hydroxylated (001) surface of monoclinic HfO2 with 7.6 bridging OH groups per nm², band of the symmetric Mo-O stretch of O bonded to two Hf and Mo (one mode per cell) at the reacting site after the step O-H* + O-MoO2Cl* → (O)2MoO2* + HCl (earlier: MoO2Cl2 binds at O-H and loses Cl as HCl), 1.1 nm² cell
functional: rev-vdW-DF2
remark: not checked against measurements; the product may have lower forms
infrared intensity (per cell, field normal to the surface): 36 km/mol

amorphous Ga-Zn-O with Ga:Zn = 2:1, O atom (bonded to 2 Ga and 1 Zn at 1.85 to 2.05 Å), defect-free, quenched sample 3
functional: r²SCAN
remark: such values missed their lab check; a learned potential made the glass; the sign means little, as η is near 1
quadrupole coupling C_Q of ¹⁷O: -4.75 MHz
field-gradient asymmetry η: 0.91

wurtzite AlN (space group P63mc, No. 186), Zn_Al–Si_Al pair, charge +1, spin 1/2, about C1 symmetry, nucleus: Si with 4 N at 1.74 to 1.79 Å, part of the defect, 3.76 Å from the atom with the most spin
functional: DD-PBE0 on HSE06 geometries
remark: the isotropic part lacks core polarization
isotropic ²⁹Si hyperfine coupling a: 1.42 MHz
axial ²⁹Si hyperfine coupling b (A∥ = a + 2b): -0.23 MHz

m-ZrO2, Hf_Zr–C_O pair, charge -1, spin 1/2, on the O site with 4 Zr at a mean 2.21 Å, about C1 symmetry, nucleus: Zr with 6 O at 2.06 to 2.33 Å and 1 C at 2.19 Å, 2.19 Å from the atom with the most spin
functional: DD-PBE0 on HSE06 geometries
remark: this charge is never the stable one; the isotropic part is numerically unsure by about 3 MHz; the isotropic part lacks core polarization
isotropic ⁹¹Zr hyperfine coupling a: -35.3 MHz

decomposition of surface-bound N2O to surface-bound N2 and O on Rh(111) with 3.0 coadsorbed CH2CHCH2 per nm², 1.01 nm² cell
functional: harmonic transition-state theory on RPBE//rev-vdW-DF2
remark: no saddle was found on the path
log10 of the backward rate constant in s⁻¹ (300 °C, per site at unit coverages): -7.6
log10 of the reaction probability per collision from the gas (300 °C, if the layer doesn't block it): -7.0

protolytic elimination of HCl from Ti(CH3)Cl3 + H2O2 to form Ti(CH3)(OOH)Cl2 in the gas phase
functional: transition-state theory with Eckart tunneling on PW6B95-D3(BJ)//ωB97X-D3(BJ)
remark: the same calculation in ωB97M-V missed its lab check on rates
log10 of the rate constant in cm³ molecule⁻¹ s⁻¹ (100 °C, high-pressure limit): -18.3
log10 of the rate constant in cm³ molecule⁻¹ s⁻¹ (200 °C, high-pressure limit): -17.5
log10 of the rate constant in cm³ molecule⁻¹ s⁻¹ (300 °C, high-pressure limit): -17.0
log10 of the rate constant in cm³ molecule⁻¹ s⁻¹ (400 °C, high-pressure limit): -16.6

C-type Y2O3, V_Y–Si_Y pair, charge -1, spin 1/2, on the Y site with 6 O at a mean 2.28 Å and the Y site with 6 O at a mean 2.28 Å, about C1 symmetry, nucleus: Y with 6 O at 2.24 to 2.35 Å, 5.32 Å from the atom with the most spin
functional: PBEsol on HSE06 geometries
remark: this charge is never the stable one; the isotropic part lacks core polarization
isotropic ⁸⁹Y hyperfine coupling a: -0.56 MHz
axial ⁸⁹Y hyperfine coupling b (A∥ = a + 2b): -0.37 MHz

α-cristobalite SiO2(101) with 4.9 single silanols per nm², band of the antisymmetric C-H stretch of CH3 bonded to Hf (2 modes per cell) at the reacting site after the step O-H* + Hf(MeCp)2Me(OMe) → O-Hf(MeCp)Me(OMe)* + MeCpH, 1.6 nm² cell
functional: PBEsol
remark: not checked against measurements; the product may have lower forms; rough, from few k-points
infrared intensity (per cell, summed over both in-plane directions): 16 km/mol